First-principles data

- niobium-doped MoS2 with a dopant concentration of 10^20.6 cm⁻³, grown at 900 °C and anion share 0.8: VASP (PBEsol) log₁₀(p/cm⁻³) 20.60, acceptor ionization energy E_A 0.0980 eV, supersaturation Δμ -0.169 eV